HSE06+D3(BJ) run on interstitially incorporated H close to where an amorphous SiO2 film meets a single layer of MoS2, 0.4 Å into the monolayer MoS2 from interface 2, bonded to 1 O at charge +1, bonded to 1 S at charge -1 (remark: one site in one model; not converged with the cell's size; its depth differs with its charge; this method missed its lab check) finished: effective correlation energy U_eff at charge state 0 = 0.23 eV
r2SCAN run on interstitial O near the a-HfO2/a-InGa3Zn2O8 interface, 0.3 Å into the amorphous InGa3Zn2O8 from interface 1, bonded to 1 O + 2 Zn at charge +1, bonded to 2 Hf + 2 Zn at charge -2 (remark: one site in one model; includes a wider rearrangement of the stack; the same calculation in HSE06 missed its lab check) finished: effective correlation energy U_eff at charge state -1 = -0.68 eV